Simulation summary

## the reactant complex of the gas-phase protolysis MoCl4 + (CH3)2NNH2 → Mo(CH3N(CH3)NH)Cl3 + HCl, triplet
ωB97X-D3(BJ) results
entropy relative to the separated reactants at 298 K and 1 bar: -185.3 J/(mol K)
overall charge on the first reactant's atoms by Hirshfeld (stockholder) partitioning: -0.18 e
net unpaired spin population on the atoms from the first reactant: 1.96

## complex formed between Ru(C6H6) and Si(OH)(NH2)3 prior to their gas-phase reaction to RuH(OSi(NH2)3)(C6H6), triplet; second reactant: a molecular model of a silanol on nitride; surface modeled: silicon nitride
ωB97X-D3(BJ) (ωB97X-V for some structures) results
entropy relative to the separated reactants at 298 K and 1 bar: -167.9 J/(mol K)

## reactant complex of the gas-phase reaction HfCpCl3 + cyclo[NHSiH2NHSiH2] → Hf(NHSiH2NHSiH2(cyclo[CHCHCHCHCH]))Cl3, singlet; second reactant: a molecular model of a silazane ring of two Si; surface modeled: silicon nitride
ωB97X-D3(BJ) results
remark: a structure keeps a stray imaginary mode
entropy relative to the separated reactants at 298 K and 1 bar: -203.0 J/(mol K)

## the reactant complex of the gas-phase protolysis Cu(iPr-amd) + N2H4 → Cu(NH2NH) + HiPr-amd, singlet; HiPr-amd: N,N'-diisopropylacetamidine, iPr-amd: N,N'-diisopropylacetamidinate
ωB97X-D3(BJ) results
entropy relative to the separated reactants at 298 K and 1 bar: -175.9 J/(mol K)
overall charge on the first reactant's atoms by Hirshfeld (stockholder) partitioning: -0.14 e

## product adduct in the gas-phase ligand-exchange reaction of WOF4 with AlH3 to give WH(O)F3 and AlH2F, total electron spin 0
ωB97X-D3(BJ) (ωB97X-V for some structures) results
entropy relative to the separated reactants at 298 K and 1 bar: -140.9 J/(mol K)

## intermediate in the gas-phase ligand-exchange reaction GaF3 + AlH3 → GaHF2 + AlH2F, total spin 0, having both the existing and the new bonds
ωB97X-D3(BJ) results
entropy relative to the separated reactants at 298 K and 1 bar: -137.0 J/(mol K)
additional inter-reactant Ga–Al bond distance: 2.72 Å
Mayer bond order of the extra gallium–aluminum bond connecting the two reactant fragments: 0.18
overall charge on the first reactant's atoms by Hirshfeld (stockholder) partitioning: -0.13 e

## product complex for the gas-phase protonolysis reaction Co(CH2CHCH2)(CO)3 + HCl → CoCl(CO)3 + CH3CHCH2, total electron spin 0
ωB97X-D3(BJ) results
entropy relative to the separated reactants at 298 K and 1 bar: -132.1 J/(mol K)
overall charge on the first reactant's atoms by Hirshfeld (stockholder) partitioning: 0.23 e

## intermediate of the gas-phase ligand exchange Co(acac)2 + BH3 → CoH(acac) + BH2OC(CH3)(CHC(CH3)(O)), quartet, with both the old and the new bonds; acac: acetylacetonate
ωB97X-D3(BJ) results
entropy relative to the separated reactants at 298 K and 1 bar: -129.6 J/(mol K)
additional inter-reactant Co–B bond distance: 2.48 Å
Mayer bond order of the extra cobalt–boron bond connecting the two reactant fragments: 0.20
overall charge on the first reactant's atoms by Hirshfeld (stockholder) partitioning: 0.26 e
net unpaired spin population on the atoms from the first reactant: 2.93

## the product complex of the gas-phase reaction HN(CH3)2 + Si(OH)3(Si(OH)3) → SiH(OH)3 + Si(OH)3(N(CH3)2), singlet; second reactant: a molecular model of an oxygen vacancy, which is an Si-Si bond; surface modeled: silica
ωB97X-D3(BJ) results
entropy relative to the separated reactants at 298 K and 1 bar: -178.6 J/(mol K)
overall charge on the first reactant's atoms by Hirshfeld (stockholder) partitioning: -0.14 e

## the product complex of the gas-phase abstraction Ni(tmeda)Cl2 + SiH3 → Ni(tmeda)Cl + SiH3Cl, doublet; tmeda: tetramethylethylenediamine
ωB97X-D3(BJ) (ωB97X-V for some structures) results
entropy relative to the separated reactants at 298 K and 1 bar: -153.4 J/(mol K)

## reactant complex of the gas-phase reaction Hf(CH3O)3Cp + Si(OH)(NH2)3 → Hf(OSi(NH2)3)(CH3O)3 + CpH, singlet; second reactant: a molecular model of a silanol on nitride; surface modeled: silicon nitride
ωB97X-D3(BJ) results
entropy relative to the separated reactants at 298 K and 1 bar: -235.9 J/(mol K)
length of the shorter additional bond between the reactants (Hf-N): 2.45 Å
Hf–N Mayer bond order (shorter extra bond linking the reactants): 0.36
d(Hf–N) of the longer extra bond linking the two reactants: 2.48 Å
Hf-N Mayer bond index for the longer of the additional bonds between the reactant fragments: 0.34
overall charge on the first reactant's atoms by Hirshfeld (stockholder) partitioning: -0.26 e

## product complex of the gas-phase ligand exchange Ir(acac)(CO)2 + SiH2Cl2 → IrCl(CO)2 + SiH2ClOC(CH3)(CHC(CH3)(O)), singlet; acac: acetylacetonate
ωB97X-D3(BJ) results
entropy relative to the separated reactants at 298 K and 1 bar: -165.0 J/(mol K)
additional inter-reactant Ir–Cl bond distance: 2.42 Å
Mayer bond order of the extra iridium–chlorine bond connecting the two reactant fragments: 0.45
overall charge on the first reactant's atoms by Hirshfeld (stockholder) partitioning: 0.16 e

## the product complex of the gas-phase ligand exchange MoOCl4 + Zn(C2H5)2 → MoO(C2H5)Cl3 + Zn(C2H5)Cl, singlet
ωB97X-D3(BJ) (ωB97X-V for some structures) results
entropy relative to the separated reactants at 298 K and 1 bar: -174.4 J/(mol K)

## product adduct in the gas-phase ligand-exchange reaction of RhCl(CO)2 with AlI3 to give RhI(CO)2 and AlClI2, total electron spin 0
ωB97X-D3(BJ) results
entropy relative to the separated reactants at 298 K and 1 bar: -181.8 J/(mol K)
additional inter-reactant Rh–I bond distance: 2.66 Å
Mayer bond order of the extra rhodium–iodine bond connecting the two reactant fragments: 0.58
overall charge on the first reactant's atoms by Hirshfeld (stockholder) partitioning: -0.04 e

## product complex for the gas-phase protonolysis reaction NbF5 + HI → NbF4I + HF, total electron spin 0
ωB97X-D3(BJ) results
entropy relative to the separated reactants at 298 K and 1 bar: -123.5 J/(mol K)
overall charge on the first reactant's atoms by Hirshfeld (stockholder) partitioning: -0.04 e

## an intermediate of the gas-phase ligand exchange Cu(P(CH3)3)Cp + AlH3 → CuH(P(CH3)3) + AlH2Cp, singlet, with both the old and the new bonds
ωB97X-D3(BJ) results
entropy relative to the separated reactants at 298 K and 1 bar: -145.8 J/(mol K)
additional inter-reactant Cu–Al bond distance: 2.61 Å
Mayer bond order of the extra copper–aluminum bond connecting the two reactant fragments: 0.23
overall charge on the first reactant's atoms by Hirshfeld (stockholder) partitioning: 0.30 e

## prereaction adduct in the vapor-phase silylation MoCl4 + SiH4 → Mo(SiH3)Cl3 + HCl, triplet state
ωB97X-D3(BJ) results
entropy relative to the separated reactants at 298 K and 1 bar: -118.9 J/(mol K)
additional inter-reactant Mo–H bond distance: 2.01 Å
Mayer bond order of the extra molybdenum–hydrogen bond connecting the two reactant fragments: 0.23
overall charge on the first reactant's atoms by Hirshfeld (stockholder) partitioning: -0.07 e
net unpaired spin population on the atoms from the first reactant: 1.98

## intermediate in the gas-phase ligand-exchange reaction YCl3 + BH3 → YHCl2 + BH2Cl, total spin 0, having both the existing and the new bonds
ωB97X-D3(BJ) results
entropy relative to the separated reactants at 298 K and 1 bar: -142.2 J/(mol K)
additional inter-reactant Y–B bond distance: 2.53 Å
Mayer bond order of the extra yttrium–boron bond connecting the two reactant fragments: 0.28
additional inter-reactant Y–H bond distance: 2.32 Å
Mayer bond order of the extra yttrium–hydrogen bond connecting the two reactant fragments: 0.18
overall charge on the first reactant's atoms by Hirshfeld (stockholder) partitioning: 0.15 e

## reactant complex of the gas-phase abstraction Ti(N(CH3)2)4 + H → Ti(CH3NCH2)(N(CH3)2)3 + H2, spin multiplicity 2
ωB97X-D3(BJ) results
entropy relative to the separated reactants at 298 K and 1 bar: -113.2 J/(mol K)
additional inter-reactant Ti–H bond distance: 1.81 Å
Mayer bond order of the extra titanium–hydrogen bond connecting the two reactant fragments: 0.58
additional inter-reactant N–H bond distance: 1.74 Å
Mayer bond order of the extra nitrogen–hydrogen bond connecting the two reactant fragments: 0.23
overall charge on the first reactant's atoms by Hirshfeld (stockholder) partitioning: 0.05 e

## intermediate of the gas-phase oxygen transfer CoCp(CO) + N2O → CoOCp(CO) + N2, triplet spin state, new bonds formed and old bonds not yet broken
ωB97X-D3(BJ) results
entropy relative to the separated reactants at 298 K and 1 bar: -148.2 J/(mol K)
overall charge on the first reactant's atoms by Hirshfeld (stockholder) partitioning: 0.34 e
net unpaired spin population on the atoms from the first reactant: 1.09

## the reactant complex of the gas-phase ligand exchange Ta(CH3)3Cl2 + Si2H6 → TaH(CH3)2Cl2 + CH3SiH2SiH3, singlet
ωB97X-D3(BJ) results
entropy relative to the separated reactants at 298 K and 1 bar: -132.5 J/(mol K)
overall charge on the first reactant's atoms by Hirshfeld (stockholder) partitioning: 0.03 e

## the reactant complex of the gas-phase oxidative addition Ru(acac)2(CO) + NH3 → RuH(acac)2(NH2)(CO), singlet; acac: acetylacetonate
ωB97X-D3(BJ) results
entropy relative to the separated reactants at 298 K and 1 bar: -137.7 J/(mol K)
overall charge on the first reactant's atoms by Hirshfeld (stockholder) partitioning: -0.25 e

## the product complex of the gas-phase reaction HN(CH3)2 + Si(OCH3)(OSiH3)3 → Si(OH)(OSiH3)3 + N(CH3)3, singlet; second reactant: a molecular model of a methoxy group; surface modeled: silica
ωB97X-D3(BJ) results
entropy relative to the separated reactants at 298 K and 1 bar: -186.8 J/(mol K)
overall charge on the first reactant's atoms by Hirshfeld (stockholder) partitioning: 0.22 e

## the product complex of the gas-phase reaction Ru(cyclo[CHCHCHCHN])(EtCp) + SiH(NH2)3 → RuH(cyclo[CHCHCHCHN]) + Si(NH2)3(cyclo[C(CH2CH3)CHCHCHCH]), singlet; second reactant: a molecular model of a hydride on nitride; surface modeled: silicon nitride
ωB97X-D3(BJ) results
entropy relative to the separated reactants at 298 K and 1 bar: -195.3 J/(mol K)
overall charge on the first reactant's atoms by Hirshfeld (stockholder) partitioning: 0.00 e

## product adduct in the gas-phase ligand-exchange reaction of WF6 with BH3 to give WHF5 and BH2F, total electron spin 0
ωB97X-D3(BJ) results
entropy relative to the separated reactants at 298 K and 1 bar: -128.0 J/(mol K)
additional inter-reactant W–B bond distance: 2.48 Å
Mayer bond order of the extra tungsten–boron bond connecting the two reactant fragments: 0.39
additional inter-reactant W–H bond distance: 1.86 Å
Mayer bond order of the extra tungsten–hydrogen bond connecting the two reactant fragments: 0.46
overall charge on the first reactant's atoms by Hirshfeld (stockholder) partitioning: -0.04 e

## intermediate in the gas-phase ligand-exchange reaction AlH(CH3)2 + Al(C2H5)3 → Al(C2H5)(CH3)2 + AlH(C2H5)2, total spin 0, having both the existing and the new bonds
ωB97X-D3(BJ) results
entropy relative to the separated reactants at 298 K and 1 bar: -193.4 J/(mol K)
r(Al–Al) for the extra bond between the two reactant fragments: 2.57 Å
Al-Al Mayer index, additional bond between the reaction partners: 0.23
overall charge on the first reactant's atoms by Hirshfeld (stockholder) partitioning: -0.05 e

## an intermediate of the gas-phase ligand exchange GaF3 + AlCl3 → GaClF2 + AlCl2F, singlet, with both the old and the new bonds
ωB97X-D3(BJ) results
entropy relative to the separated reactants at 298 K and 1 bar: -155.7 J/(mol K)
overall charge on the first reactant's atoms by Hirshfeld (stockholder) partitioning: -0.06 e

## reactant complex of the gas-phase oxygen transfer Co(CO)3 + N2O → CoO(CO)3 + N2, spin multiplicity 2
ωB97X-D3(BJ) results
remark: spin-contaminated
entropy relative to the separated reactants at 298 K and 1 bar: -127.9 J/(mol K)
additional inter-reactant Co–N bond distance: 1.99 Å
Mayer bond order of the extra cobalt–nitrogen bond connecting the two reactant fragments: 0.27
overall charge on the first reactant's atoms by Hirshfeld (stockholder) partitioning: -0.10 e
net unpaired spin population on the atoms from the first reactant: 0.98

## the product complex of the gas-phase protolysis GaF3 + HI → GaF2I + HF, singlet
ωB97X-D3(BJ) results
entropy relative to the separated reactants at 298 K and 1 bar: -114.2 J/(mol K)
overall charge on the first reactant's atoms by Hirshfeld (stockholder) partitioning: -0.15 e

## intermediate in the gas-phase ligand-exchange reaction ZrCl4 + AlH3 → ZrHCl3 + AlH2Cl, total spin 0, having both the existing and the new bonds
ωB97X-D3(BJ) results
entropy relative to the separated reactants at 298 K and 1 bar: -142.8 J/(mol K)
additional inter-reactant Zr–Al bond distance: 2.74 Å
Mayer bond order of the extra zirconium–aluminum bond connecting the two reactant fragments: 0.40
additional inter-reactant Zr–H bond distance: 2.11 Å
Mayer bond order of the extra zirconium–hydrogen bond connecting the two reactant fragments: 0.34
overall charge on the first reactant's atoms by Hirshfeld (stockholder) partitioning: -0.10 e

## reactant complex of the gas-phase abstraction MoHCp(CO)3 + OH → MoCp(CO)3 + H2O, spin multiplicity 2
ωB97X-D3(BJ) results
entropy relative to the separated reactants at 298 K and 1 bar: -119.5 J/(mol K)
additional inter-reactant Mo–O bond distance: 2.24 Å
Mayer bond order of the extra molybdenum–oxygen bond connecting the two reactant fragments: 0.66
overall charge on the first reactant's atoms by Hirshfeld (stockholder) partitioning: 0.32 e
net unpaired spin population on the atoms from the first reactant: 0.82

## reactant complex of the gas-phase oxidative addition Rh(acac)(CO) + SiH2Cl2 → Rh(SiH2Cl)(acac)Cl(CO), singlet; acac: acetylacetonate
ωB97X-D3(BJ) results
entropy relative to the separated reactants at 298 K and 1 bar: -172.4 J/(mol K)
additional inter-reactant O–Si bond distance: 2.24 Å
Mayer bond order of the extra oxygen–silicon bond connecting the two reactant fragments: 0.23
overall charge on the first reactant's atoms by Hirshfeld (stockholder) partitioning: 0.01 e